Calculated properties

According to DFT-PBEsol, Zn₅HgS₄Se₂ (space group Cm, #8) has a harmonic mean of the directional hole effective masses of 0.262 m₀ and an E_mix (ref. Hg₃S₂Se and Zn₃S₂Se, both Cm) of 4.080 meV per atom.
At the DFT-PBEsol level, Li₃AgH₄F₈ (space group R-3m, #166) (remark: doubtful) shows a harmonic mean of the directional hole effective masses of 6.707 m₀.
At the MACE-MPA-0 (machine-learned potential) level, the nickel palladium germanide NiPdGe₂ (space group Pmn2₁, #31) shows an E_f of -0.34 eV/atom.
According to PET-OMat-S (machine-learned potential), a neutral O vacancy in argutite (GeO₂) (24-atom cell, Ge-rich) has a defect formation energy of 1.95 eV.
At the PBE+D3(BJ) level, Bi3SbSe3Te3 (space group Pm) shows a cell length a of 7.341 Å, a b of 4.236 Å, a unit cell dimension c of 10.08 Å, a density of 7.477 g/cm³, an average nearest-neighbor distance of 2.940 Å and a β (conventional cell) of 104.1 degrees.
According to SevenNet-l3i5 (machine-learned potential), the (11-20) surface of InAlNSb (space group P3m1) (7.8 Å film) has a surface energy per unit area of 0.20 J m-2.
At the r²SCAN+D3(BJ) level, a neutral Zn-on-Al antisite in Zn2GaAl3O8 (space group R-3m) (28-atom cell) shows a total magnetization of the cell of 1 Bohr magnetons and a maximum local spin moment of 0.121 Bohr magnetons.
According to HSE03, a Sb substitutional on Ge in a sheet of GeCrTe₃ (1 in 6) (remark: doubtful) has a VBM depth below vacuum of 5.21 eV.
At the revPBE level, the (110) surface plane of Mg-Pd-Zn compound Mg₂PdZn (space group P4/mmm, #123) (4.5 Å film) (remark: doubtful: it includes the strain energy of another functional's geometry) shows a surface energy per unit area of 0.95 J m-2.
At the PET-MAD-S 1.6+D3(BJ) (machine-learned potential) level, ordered GaTeCl₀.₅I₀.₅ (space group P2/m, #10) shows a Hill-averaged shear modulus GH of 8.28 GPa, an E_Hill of 21.63 GPa and a Poisson's ratio from the Hill-averaged bulk and shear moduli of 0.306.
According to revPBE, nickeline (NiAs) (remark: doubtful: it includes the strain energy of another functional's geometry) has an E_f of -0.18 eV/atom. When it is measured, the formation enthalpy is -72 kJ/mol (hexagonal, 298 K).
According to PET-OMat-S (machine-learned potential), neutral antisite Si on the Ta sublattice (site 2 of 2) in ordered Ta₀.₇₅Nb₀.₂₅SiC₂ (space group I-4m2, #119) (32-atom cell, from the pure elements) has a defect formation energy of -0.73 eV.
According to r²SCAN+rVV10, InAl3AsBi3 (space group Cm) (remark: doubtful: it includes the strain energy of another functional's geometry) has an E_f of -0.07 eV/atom.
At the PBE+D3(BJ) level, a nanosheet of zirconium molybdenum oxide ZrMo₂O₈ (space group P-3m1, #164) (2 layers) shows a CBM effective mass of 0.64 m₀.
At the DFT-PBEsol level, ordered Al₀.₇₅Ga₀.₂₅N (space group Pm-3m, #221) shows an average high-frequency dielectric constant of 5.831.
According to DFT-PBEsol, the (110) surface plane of fct CoPt (9.4 Å film) has a surface energy per unit area of 2.59 J m-2.
According to PET-MAD-S 1.6+D3(BJ) (machine-learned potential), a sheet of WMoO4 (space group Cm) (3 layers) has an energy of cleavage of 0.48 J m-2.
According to DFT-PBEsol, the (100) surface plane of orthorhombic NiGe (10.6 Å film) has an E_vac − EF of 4.69 eV.
At the DFT (r2SCAN) level, the (001) surface plane of Ag-Cu-Sn compound AgCu₂Sn (space group Cmcm, #63) (6.6 Å film) shows an E_vac − EF of 4.57 eV.
At the DFT-PBE level, the (010) surface plane of FeB-type TiSi (space group Pnma, #62) (9.1 Å film) shows a surface energy per unit area of 1.90 J m-2.
At the DFT-PBE level, the cesium rubidium sulfide CsRbS₃ (space group Cmc2₁, #36) shows an E_f of -0.83 eV/atom.
At the HSE06@PBE level, the (001) surface plane of strontium telluride SrTe₂ (space group Pa-3, #205) (4.0 Å film) shows a calculated minimum direct band gap of 2.249 eV.
At the DFT-PBE level, Li₂MgC₂O₆ (space group R-3, #148) shows a CBM effective mass of 1.58 m₀.
According to DFT (r2SCAN), a sheet of Sn2SSe3 (remark: doubtful) has a VBM depth below vacuum of 6.49 eV.
According to DFT-PBE, Al substituting for Si in Pd2GeSi (space group Pmc21) (1 in 8) has a density of states N(E) averaged over approximately EF ± 0.4 eV of 0.280 states/eV per atom.
According to DFT-PBE, a Pb substitutional on Mg in Li-Mg compound Li₂Mg (space group Cmcm, #63) (1 in 12) has a cell length a of 4.851 Å, a b of 10.31 Å, a unit cell dimension c of 4.882 Å, a doped-site bond distance d_avg, averaged over the 14 nearest neighbours of 3.135 Å and a per-atom volume change ΔV/V0 of -0.617 %.
At the HSE06@PBE level, the (001) surface plane of chlorargyrite (AgCl) (8.4 Å film) shows a calculated minimum direct band gap of 4.050 eV. Measurements on bulk AgCl (Fm-3m) find a smallest direct gap of 5.15 eV.
According to DFT-PBEsol, a neutral Cu interstitial defect in cubic spinel ZnIn₂O₄ (28-atom cell) has a calculated largest energy gap near the Fermi level of 0.272 eV and a calculated energy gap between occupied and unoccupied states of 0.000 eV.
According to DFT-PBEsol, the (11-20) surface plane of niobium molybdenum nitride NbMoN₂ (space group P-6m2, #187) (5.9 Å film) has a density of states N(E) averaged over approximately EF ± 0.2 eV of 0.465 states/eV per atom.
According to DFT-PBEsol, neutral antisite Se on the S sublattice in ordered PbS₀.₅Se₀.₅ (space group Pmm2, #25) (32-atom cell) has an average displacement of first-nearest-neighbor atoms away from the defect site of 0.047 Å and a greatest distance moved by any host atom of 0.082 Å.
At the DFT (r2SCAN) level, Ba2SrZr2SnO9 (space group Cmmm) (remark: doubtful: the cell and its end members may not have kept one structure) shows an E_mix (ref. Ba₃Zr₂SnO₉ and Sr₃Zr₂SnO₉, both Cmmm) of 0.088 meV per atom.
At the DFT-PBEsol level, the (001) surface of Fe2Si (space group I4/mmm) (8.8 Å film) shows a density of states N(E) averaged over approximately EF ± 0.2 eV of 1.017 states/eV per atom, a spin polarization near the Fermi level of -39.44 % and a maximum local spin moment of 2.197 Bohr magnetons.